| Compound | Space group | Case | measured | Functional | Remark | Effective mass of electrons [m_e] |
|---|---|---|---|---|---|---|
| cubic TiBaO3 | No. 221 | (111) biaxial strain, ε∥ = +2%, ε⊥ = 0 | TiBaO3 (P4mm): electron mass = 6.5 m_e (n-type) | LDA | - | 0.59 |
| AlGaPAs | Pmc21 | +1.2% shear strain between [001] and [010] | - | LAK | doubtful | 0.31 |